Compound & Symmetry & System & Functional & Result & experiment \\
\hline
PtCs$_2$P$_2$ & I4/mmm & - & r2SCAN meta-GGA & formation enthalpy -0.58 eV atom⁻¹ & - \\
InSbTe$_2$ & P4/mmm & - & r2SCAN meta-GGA & density ρ 6.60 g/cm3; E$_{coh}$ 2.57 eV atom⁻¹; total DOS at the Fermi energy 0.344 per eV per atom & - \\
IrSrK & P-3m1 & - & time-dependent LDA & main EELS peak energy (TDDFT) 8.6 eV & - \\
RuTcTiSb & F-43m & - & r²SCAN+rVV10 & atomic volume 16.1 Å^3/atom & - \\
ZnLiNaBr$_4$ & Pna2$_1$ & - & r²SCAN+rVV10 & net spin moment 0.00 Bohr magnetons per atom & - \\
Zn$_3$CaO$_4$ & I-42m & - & HSE06 hybrid DFT & atomic volume 13.1 Å^3/atom & - \\
ThLuB$_4$ & P6/mmm & - & DFT (PBEsol) & density ρ 10.40 g/cm3; total DOS at the Fermi energy 0.26 per eV per atom & - \\
La2Y2OsBr4 & C2/c & temperature: 300 & Boltzmann equation in r²SCAN & average κ$_L$ at 300 K (BTE, r2SCAN) 0.84 W m⁻¹ K⁻¹ & - \\
Cu3GaTe2I2 & P-4m2 & - & HSE06 hybrid DFT & calculated minimum vertical gap between the valence and conduction bands 1.30 eV & - \\
Hf(CN2)2 & C2/c & - & HSE06 hybrid DFT & calculated band gap E$_g$ 3.44 eV & - \\
As2SO6 & P21212 & - & the Bethe-Salpeter equation (on r²SCAN's bands) & total oscillator strength density of the lowest-lying bright exciton 3.94 per nm³; singlet–triplet energy gap ΔE$_{ST}$ 770.6 meV; oscillator strength f of the lowest-energy bright exciton, maximized over light polarization 11.8 per nm³; BSE binding energy of the lowest singlet exciton 1.159 eV; energy of the first bright exciton relative to the lowest singlet exciton 17 meV; energy difference ΔE between the first non-dark singlet state and the lowest singlet state 17 meV & - \\
SrH$_2$ & Fm-3m & - & HSE06 hybrid DFT & calculated minimum vertical gap between the valence and conduction bands 4.05 eV; density ρ 2.96 g/cm3; decomposition energy ΔE$_d$ (compound minus competing phases) 19 meV atom⁻¹ & SrH2 (distorted PbCl2 type, Pnma): density = 3.27 g/cm³ \\
rock-salt ThGe & - & - & r²SCAN+rVV10 & density ρ 9.04 g/cm3; decomposition energy ΔE$_d$ (compound minus competing phases) -134 meV atom⁻¹; E$_{coh}$ 6.11 eV atom⁻¹; total DOS at the Fermi energy 0.24 per eV per atom & density = 9.17 g/cm³ (theoretical) \\
Rb3KI4 & Pm-3m & - & r²SCAN+rVV10 & density ρ 3.52 g/cm3; decomposition energy ΔE$_d$ (compound minus competing phases) 4 meV atom⁻¹; E$_{coh}$ 2.86 eV atom⁻¹ & - \\
AlLi$_4$H$_3$O$_2$ & P-3m1 & - & r²SCAN+D4 & net spin moment 0.00 Bohr magnetons per atom & - \\
Ga$_2$Zn$_3$Se$_6$ & R3 & - & r2SCAN meta-GGA & density ρ 5.10 g/cm3; decomposition energy ΔE$_d$ (compound minus competing phases) 23 meV atom⁻¹; E$_{coh}$ 3.07 eV atom⁻¹ & - \\